Simulation summary

When Ni replacing Al (Ni_Al) in 2H-AlN (charge -2, spin 1/2, about Cs symmetry, nucleus: N with 3 Al at 1.81 to 1.83 Å and 1 Ni at 2.07 Å, 2.07 Å from the atom with the most spin, mean of 2 alike) is calculated with DD-PBE0 on HSE06 geometries, the ¹⁴N isotropic hyperfine coupling constant is 2.31 MHz, the ¹⁴N anisotropic hyperfine constant b (A∥ = a + 2b) is 1.03 MHz and the spin density integrated over the atom's Voronoi cell is 0.011 electrons.
When Be replacing B neighboring Be replacing B (Be_B–Be_B) in hexagonal BN (at the measured lattice, charge 0, spin 1, about C1 symmetry, nucleus: N with 1 B at 1.42 Å and 2 Be at 1.59 to 1.60 Å, with the most spin) is calculated with r²SCAN on HSE06 geometries (remark: in a test radical the isotropic part was over 25% off the all-electron value), the ¹⁴N isotropic hyperfine coupling constant is 19.8 MHz and the ¹⁴N anisotropic hyperfine constant b (A∥ = a + 2b) is 16.9 MHz.
When Fe replacing Ga neighboring Li replacing Ga (Fe_Ga–Li_Ga) in wurtzite GaN (charge +1, spin 3, about Cs symmetry, nucleus: N with 3 Ga at 1.95 to 1.96 Å and 1 Li at 2.20 Å, 3.85 Å from the atom with the most spin, mean of 2 alike) is calculated with DD-PBE0 on HSE06 geometries (remark: may be spin-contaminated), the ¹⁴N isotropic hyperfine coupling constant is 3.62 MHz, the ¹⁴N anisotropic hyperfine constant b (A∥ = a + 2b) is 5.59 MHz, the ¹⁴N quadrupole coupling constant e²qQ/h is 4.02 MHz and the spin density integrated over the atom's Voronoi cell is 0.717 electrons.